Computed values

Crystal & Space group & System & Functional & Remark & Enthalpy of formation [eV atom⁻¹] \\
\hline
iridium mercury telluride IrHgTe$_{4}$ & P2/m, no. 10 & - & SevenNet-0 (machine-learned potential) & - & -0.20 \\
Zr3NbGa2C2 & P-3m1 & P-3m1 order with 0% unlike pairs & PBEsol & - & -0.75 \\
magnesium lanthanum silver silicide MgLaAgSi$_{2}$ & I$\bar{4}$m2, no. 119 & - & PET-MAD-S 1.6 (machine-learned potential) & - & -0.55 \\
C$_{12}$H$_{16}$HgN$_{2}$S$_{8}$ & C2/m, no. 12 & - & HSE06+D3(BJ) & doubtful: it includes the strain energy of another functional's geometry & 0.00 \\
Ta-Pt compound Ta$_{3}$Pt$_{2}$ & I4/mmm, no. 139 & - & SCAN & doubtful: it includes the strain energy of another functional's geometry & -0.59 \\
copper zinc titanium selenide Cu$_{2}$ZnTiSe$_{4}$ & I$\bar{4}$2m, no. 121 & - & SevenNet-0 (machine-learned potential) & - & -0.59 \\
Ge3TeSSe4 & P3m1 & - & r2SCAN & doubtful: it includes the strain energy of another functional's geometry & -0.10 \\
Nb5Ta4Co & P4/mmm & - & SevenNet-l3i5 (machine-learned potential) & - & -0.03 \\
potassium zinc phosphide KZnP & P$\bar{6}$m2, no. 187 & - & PET-MAD-S 1.6 (machine-learned potential) & - & -0.61 \\
Ca2MgAg4Zn3 & P-4m2 & - & PBEsol+D3(BJ) & doubtful: it includes the strain energy of another functional's geometry & -0.16 \\
GeLa$_{2}$Lu$_{2}$OSi & Cmcm, no. 63 & - & BEEF-vdW & doubtful: it includes the strain energy of another functional's geometry & -1.37 \\
Na2InGaTe4 & I-42m & - & SCAN+rVV10 & - & -0.59 \\
CSV$_{2}$ & P6$_{3}$/mmc, no. 194 & - & HSE06 & - & -0.87 \\
CsNa2P & R-3m & - & PET-OMat-S (machine-learned potential) & - & -0.27 \\
hafnium indium nitride Hf$_{5}$In$_{2}$N$_{3}$ & R$\bar{3}$m, no. 166 & - & BEEF-vdW & doubtful: it includes the strain energy of another functional's geometry & -1.09 \\
K2CuAuCl6 & I4/mmm & - & r2SCAN & - & -1.25 \\
MgPb2Sn2S5 & R3m & - & PET-OMAD-S (machine-learned potential) & - & -0.68 \\
niobium molybdenum tin germanide Nb$_{3}$Mo$_{3}$SnGe & R3, no. 146 & - & r2SCAN & - & -0.23 \\
Ag-Zn-Al compound Ag$_{2}$Zn$_{3}$Al$_{3}$ & R32, no. 155 & - & PET-OMat-S (machine-learned potential) & - & -0.02 \\
Ga2AlAs2Sb & P3m1 & - & PBEsol & - & -0.23 \\
C$_{2}$H$_{6}$Cd & P2$_{1}$/c, no. 14 & - & rVV10 & - & -0.05 \\
GeIr$_{2}$Si$_{3}$Ti$_{4}$ & Cm, no. 8 & - & PET-OMat-S (machine-learned potential) & - & -0.84 \\
BaSe2Te & P-421m & - & AM05 & doubtful: it includes the strain energy of another functional's geometry & -1.05 \\
lead zinc oxide PbZn$_{2}$O$_{3}$ & Immm, no. 71 & - & r2SCAN & - & -1.35 \\
Nb-Mo-Ga compound NbMoGa$_{6}$ & P4/mmm, no. 123 & - & OFR2 & doubtful: it includes the strain energy of another functional's geometry & -0.20 \\
copper manganese titanium sulfide Cu$_{2}$MnTiS$_{4}$ & Fmm2, no. 42 & - & SevenNet-0+D3(BJ) (machine-learned potential) & - & -0.75 \\
YIn3AlN5 & Imm2 & - & r2SCAN & - & -0.62 \\
CdZn4Te5 & R-3m & - & r2SCAN & - & -0.25 \\
PbSnTe2 & Amm2 & - & r2SCAN+rVV10 & - & -0.35 \\
UAu2Sn & R-3m & - & LDA & doubtful: it includes the strain energy of another functional's geometry & -0.13 \\
molybdenum tungsten oxide MoWO$_{6}$ & P4mm, no. 99 & - & PBEsol & - & -2.10 \\
C$_{16}$H$_{12}$N$_{8}$Se$_{2}$ & P$\bar{1}$, no. 2 & - & LDA & doubtful: it includes the strain energy of another functional's geometry & 0.03 \\